RPBE//rev-vdW-DF2 gives HCOO(ads) on Ru(0001) at a preadsorbed 1,5-COD coverage of 1.3 nm⁻² (1.59 nm² cell, cod: 1,5-cyclooctadiene) (remark: the same calculation in rev-vdW-DF2 missed its lab check on clean surfaces) an energy of formation from H₂O(g), CH₄(g) and H₂(g) of 1.57 eV.